Calculated properties

According to r2SCAN, La substituted at the Zr position in non-crystalline Zr41Si11N48 (avg. over sites) (remark: not checked against measurements; a learned potential made the glass; some hops differ from the host atom's; sites were chosen for an easy hop of the host's atom) has an attractive interaction energy with a neighbouring Zr vacancy (negative if repulsive) of 0.17 eV and an E_a(vacancy hop) − E_a(Zr self-hop), from barrier difference minus vacancy binding of -1.40 eV.